Calculated properties

Task: estimate the DFT (LDA) result for wurtzite ZnO doped with 25% Ca on the cation sites ((0001) film at +2% biaxial strain, one quasi-random Zn36Ca12O48 cell, single domain) (remark: the same calculation in r2SCAN+rVV10 missed its lab check).
Answer: out-of-plane d33,f of a substrate-clamped film 15.11 pm/V